Computed values

Calculations on a surface N atom (bonded to 5 Ti, and to W of the adsorbate; 0.1 Å below the adsorbate-free surface's top heavy atom) beside the adsorbed product of the step WF5* → WF4* + F* (earlier: WF6 dissociates at its bond to F) on clean TiN(100) surface (coverage 0.86 per nm²) with r2SCAN+rVV10 (remark: the product may have lower forms) yield a smallest bond length d(N–Ti) of 1.98 Å, a largest bond length d(N–Ti) of 2.18 Å and a N–W bond length to the adsorbate of 1.98 Å.